Computed values

| Compound | Space group | System | Theory | Energy of formation [eV per atom] |
|---|---|---|---|---|
| tetragonal NiDyB<sub>4</sub> | I4/mmm | - | r²SCAN | -0.65 |
| LaNiGe2Si | I4mm | - | LDA | -0.71 |
| tetragonal Mg<sub>2</sub>PoTe | I-42d | - | r2SCAN+rVV10 | -0.88 |
| monoclinic TiIn<sub>2</sub>O<sub>5</sub> | C2/m | - | r²SCAN | -2.39 |
| trigonal TaCuF<sub>6</sub> | P312 | - | r²SCAN | -2.90 |
| rhombohedral Ir<sub>3</sub>La<sub>2</sub>Ge | R-3m | - | r²SCAN | -0.80 |
| YThP2 | R-3m | - | r²SCAN | -1.81 |
| triclinic Li<sub>14</sub>Na<sub>6</sub>Si<sub>5</sub>O<sub>20</sub> | P1 | - | r²SCAN | -2.45 |
| Hf5N6 | R-3m | - | r²SCAN | -1.75 |
| rhombohedral ScAs<sub>2</sub>Te<sub>2</sub> | R-3m | - | r2SCAN+rVV10 | -0.63 |
| Cd2PCl2 | C2/m | no spin | r²SCAN | -0.89 |
| tetragonal WCuTlSe<sub>4</sub> | I-4 | - | r2SCAN+rVV10 | -0.39 |
| orthorhombic Sn<sub>3</sub>Ir<sub>3</sub>La<sub>2</sub>Ca | Amm2 | - | GGA-PBE | -0.72 |
| La2O2Te | I4/mmm | - | r²SCAN | -3.31 |
| monoclinic Tl<sub>2</sub>C<sub>2</sub>O<sub>5</sub> | C2/c | - | r2SCAN+rVV10 | -1.25 |
| TlHfSe2 | P-3m1 | - | r2SCAN+rVV10 | -1.16 |
| Y2Ge3Cl12 | P-3 | - | r2SCAN+D4 | -1.68 |
| cubic AuYSb | F-43m | - | r2SCAN+rVV10 | -0.80 |
| monoclinic ZrPbSi<sub>2</sub>O<sub>8</sub> | P2/c | - | r2SCAN+rVV10 | -2.40 |
| orthorhombic Os<sub>2</sub>PrB<sub>2</sub> | Fddd | - | r²SCAN | -0.50 |
| tetragonal Rh<sub>2</sub>BaB<sub>2</sub>H | I4mm | - | r²SCAN | -0.57 |
| Au3NbSe4 | P-43m | - | r2SCAN+rVV10 | -0.32 |
| monoclinic TcW<sub>4</sub>P<sub>5</sub> | C2 | - | r²SCAN | -0.44 |
| LiRuGa2 | Fm-3m | - | r²SCAN | -0.36 |